## clean GaN(10-10), surface Ga atom (bonded to 3 N, and to Br of the adsorbate; 0.2 Å below the adsorbate-free surface's top heavy atom) beside intact adsorbed HBr, coverage = 1.01/nm2
r²SCAN ΔSCF on r²SCAN+rVV10 geometries results
remark: its lab check passed, but had no case like this; its calibration, in a metal, may not carry over; at best metastable, as a reacted form is lower
Ga 2p3/2 BE (vs. E<sub>vac</sub> of the adsorbate-free surface, one-point calibration to experiment): 1122.15 eV

## clean β-Ga<sub>2</sub>O<sub>3</sub>(010) surface, surface Ga atom (bonded to 4 O; 0.3 Å below the adsorbate-free surface's top heavy atom) beside intact adsorbed hexafluoroacetylacetone (enol), coverage = 0.73/nm2
r²SCAN ΔSCF on r²SCAN+rVV10 geometries results
remark: its lab check passed, but had no case like this; the surface is metastable, as it has a lower form; its calibration, in a metal, may not carry over; at best metastable, as a reacted form is lower; a bond of the surface opens
Ga 2p3/2 BE (vs. E<sub>vac</sub> of the adsorbate-free surface, one-point calibration to experiment): 1123.54 eV